formula, space group, system, theory, remark, result
titanium disilicide (TiSi2), "Fddd, No. 70", "sulfur trapped by the titanium vacancy, S coordination: 4 Ti + 6 Si, one Si shifted from Si site to Ti site, includes vacancy creation, S source: H2S (H2 evolved), reference for removed Ti: pure element", RPBE on rescaled r2SCAN geometries, not checked against measurements, solution energy (without zero-point energy) 4.34 eV; solution energy (with zero-point energy from r2SCAN) 4.25 eV
a-InGaZnO4 model prepared by cooling at 3 K/ps, -, "Ga atom (bonded to 5 O; 3.85 Å from the defect) at an O vacancy (charge 0; the missing O was bonded to 3 In; nearest metals In at 1.7 Å, In at 2.1 Å, In at 2.4 Å, Ga at 2.9 Å and Ga at 3.5 Å)", r2SCAN, such values missed their lab check; a learned potential made the glass, quadrupole coupling C_Q of ⁷¹Ga 6.7 MHz; field-gradient asymmetry η 0.38
clean (110) surface of RuAl, -, "C atom (bonded to O and Co, and to 2 Ru and Al of the surface; one of 3 alike) of intact adsorbed dicobalt hexacarbonyl tert-butylacetylene, areal coverage of 1.00 per square nanometer", r2SCAN on r2SCAN+rVV10 geometries, "at best metastable, as a reacted form is lower", "Bader charge of C (ground state) 0.27 e; Bader charge of C (with the core hole, counting its charge) -0.36 e; adsorbate's gain of Bader electrons with the core hole (which overstates the charge transfer) 1.04; range of the initial-state C 1s shifts over the like atoms (highest less lowest) 0.06 eV"
dissociation of adsorbed NHN into adsorbed NH and N on Ir(111), -, -, harmonic transition-state theory on RPBE//rev-vdW-DF2, -, "log10 of the forward rate constant in s⁻¹ (200 °C) -0.8; log10 of the forward rate constant in s⁻¹ (300 °C) 1.7; log10 of the forward rate constant in s⁻¹ (400 °C) 3.4; log10 of the backward rate constant in s⁻¹ (300 °C, per site at unit coverages) -7.2"
excess hydrogen atom in a-Ni50Zr50, -, "1 cell, minimum-energy site, neighbor distances d(Zr) = 2.05, 2.08, 2.10, 2.19 Å, excl. ZPE", r2SCAN, this method missed its lab check on diffusion barriers; a learned potential made the glass, "solution energy at the most stable site (per atom, from H2 gas) -0.92 eV"
polar orthorhombic (Pca21) HfO2, -, "(011) film at +1% biaxial strain, uniform polarization reversal with oxygen crossing the cation planes, through Pbcm", LDA, not checked against measurements, switching barrier 167.8 meV per formula unit; spontaneous polarization (half the charge switched along c) 68.3 μC/cm²
the gas-phase ion-pair formation e⁻ + NbOF3 → NbOF2⁺ + F⁻ + e⁻, -, -, ωB97M-V//ωB97X-D3(BJ), not checked against measurements, thermochemical threshold energy at 0 K 11.68 eV
amorphous In-Ga oxide (In:Ga = 1:5), -, "In atom (neighbours O at 2.06, 2.15, 2.18 and 2.24 Å; nearest metal Ga at 3.04 Å; 3.74 Å from the defect) with the most spin in its sphere at an O vacancy holding one H (charge 0; as H on metal; the missing O was bonded to 3 Ga; nearest metals Ga at 1.8 Å, Ga at 2.1 Å, Ga at 2.3 Å, Ga at 3.2 Å and Ga at 3.3 Å)", r2SCAN, not checked against measurements; a learned potential made the glass; it may ionize in a larger cell; this method's Ga and In couplings were 30 to 70% too small in two measured radicals; the isotropic part lacks core polarization; this form is never the stable one in HSE06, isotropic ¹¹⁵In hyperfine coupling 2867 MHz; principal ¹¹⁵In hyperfine value (smallest in size) 2801 MHz; principal ¹¹⁵In hyperfine value (middle in size) 2812 MHz; principal ¹¹⁵In hyperfine value (largest in size) 2987 MHz